DFT results

crystal	space group	system	functional	band-edge margin for hydrogen production at pH 7 with the HSE06 hybrid functional [eV]	HSE06 driving force for water oxidation at pH 7 [eV]	lesser of the H₂ and O₂ evolution margins in neutral water at the lowest-energy facet with the HSE06 hybrid functional [eV]
Cu₂CdGeTe₃Se(001) surface	No. 8	-	band alignment (HSE06, as a correction to r2SCAN+rVV10)	-0.13	-0.32	-0.32
GeSi11C12	P3m1	(11-20) surface	band alignment (HSE06, as a correction to r2SCAN+rVV10)	0.84	1.01	0.84
carbon (C)	No. 71	(101) facet	band alignment (HSE06, as a correction to r2SCAN+rVV10)	-0.23	0.40	-0.23
AsP₃S₆(010) surface	No. 2	against: water	band alignment (HSE06, as a correction to r2SCAN+rVV10)	0.52	1.18	0.52